[Boltzmann equation in r2SCAN] Cr₃Cs₂Te₄ [C2/c], temperature: 300 (remark: without scattering by spins): isotropic average of the lattice thermal conductivity tensor at 300 K (Boltzmann transport, r2SCAN meta-GGA) = 0.50 W m⁻¹ K⁻¹, smallest eigenvalue of the κL tensor at 300 K (r2SCAN-BTE) = 0.21 W m⁻¹ K⁻¹, ratio of κL in the most conductive direction to that in the least conductive at 300 K (Boltzmann transport, r²SCAN) = 3.29
[r2SCAN, for the best-conducting or the mean polarisation] Pd2CuZn2Al [P4/mmm] (remark: above a zero of ε1 at 2.99 eV that is too damped to count): energy of the lowest-lying plasmon mode for the most conducting or the mean polarization = 15.90 eV
[r²SCAN] BrC₃Sr [P2₁/m]: magnetization M = 0.00 μB per atom
[r²SCAN] In₂OSc₆ [Fm3̄m], (110) slab: surface energy γ = 1.33 J m⁻²
[r²SCAN] CuGeIr₃NaSb₂SnTa₃ [R3m], (0001) slab: surface energy γ = 0.26 J m⁻²
[r²SCAN] Co3Sn2Ge [P6/mmm], (10-10) surface: work function Φ = 4.54 eV
[Boltzmann equation in r2SCAN+U] Mn2SiO4 [Fd-3m], temperature: 300 (remark: without scattering by spins): r2SCAN+U BTE lattice thermal conductivity κ_lat at 300 K, averaged over x, y and z = 7.68 W m⁻¹ K⁻¹, smallest eigenvalue of the κ_lat tensor (r2SCAN+U, T = 300 K) = 7.70 W m⁻¹ K⁻¹, lattice thermal conductivity anisotropy κ_max/κ_min at 300 K (r2SCAN+U, BTE) = 1.00
[r2SCAN+U] BaCr2VO6 [C2/m]: cell volume per atom = 13.9 A^3/atom
[r²SCAN] In16O17 [Amm2]: bulk modulus = 93 GPa
[Boltzmann transport at a constant relaxation time (r2SCAN's bands fitted to HSE06's, with spin-orbit coupling)] pyrite-type magnesium ditelluride, temperature: 600, bands: hse06, doping: 21: p-type Seebeck coefficient S (CRTA, p = 10²¹ cm⁻³, T = 600 K) = 93 μV K⁻¹, inertial (conductivity) effective mass at 10²¹ holes/cm³ and 600 K = 0.77 m_0, Fermi surface complexity factor at a hole concentration of 10²¹ cm⁻³ and 600 K = 3.1, power factor S²σ at optimal hole doping at 600 K for a relaxation time of 10 fs = 41.7 μW/(cm K²), p-type PF_max (best axis, 600 K, τ = 10 fs) = 41.7 μW/(cm K²), peak σS² along the most favourable axis relative to σS² along the least favourable axis at equal p-type doping (600 K) = 1.0
[r2SCAN+rVV10] monoclinic arsenic tritelluride: E_f = -0.01 eV atom⁻¹; vs measured: formation enthalpy = -38 kJ/mol
[r2SCAN+rVV10] GaNaTe₂ [I4̄2d]: density ρ = 4.39 g/cm³, atomization energy per atom = 2.98 eV atom⁻¹